Formula & Symmetry & System & Theory & Remark & Result \\
\hline
Si3C & R3m, no. 160 & at 15 GPa & DFT-PBE & - & near-Fermi-level density of states (DOS, window half-width ≈ 0.2 eV) 0.238 states/eV per atom; average Fermi velocity 9.319 10⁵ m/s \\
PbBi5 & P-62m, no. 189 & at 6 GPa & DFT (r2SCAN) & doubtful & near-Fermi-level density of states (DOS, window half-width ≈ 0.2 eV) 0.498 states/eV per atom \\
Ru4SbP & P4mm & - & DFT-PBEsol & - & near-Fermi-level density of states (DOS, window half-width ≈ 0.2 eV) 0.928 states/eV per atom \\
AgAu4Al & P-6m2, no. 187 & - & DFT-PBEsol & - & near-Fermi-level density of states (DOS, window half-width ≈ 0.2 eV) 0.283 states/eV per atom \\